Simulation summary

crystal & symmetry & system & functional & remark & result \\
\hline
RhCo4Al5 & P4/mmm & Ni substituting for Rh, 1 in 4 & DFT (r2SCAN) & doubtful & DOS within ~0.4 eV of E$_F$ 0.294 states/eV per atom; spin polarization near the Fermi level 31.02 %; M$_{tot}$ per cell 2.616 μ_B; largest on-site spin moment 0.778 μ_B \\
HfTi2C3 & I4/mmm & neutral C vacancy (next to 4 Hf and 2 Ti), 30-atom cell & AM05 & - & DOS within ~0.4 eV of E$_F$ 0.194 states/eV per atom \\
orthorhombic GaAl$_3$P$_2$As$_2$ & #38 & neutral phosphorus-on-gallium antisite defect, vs. pure elements, 32 atoms/cell & hybrid DFT (HSE06) & doubtful: it includes the strain energy of another functional's geometry & E$_{form}$ 3.09 eV \\
Zn5S3Se2 & Imm2 & (100) surface, 3.9 Å film & N12 & - & electron affinity 2.95 eV \\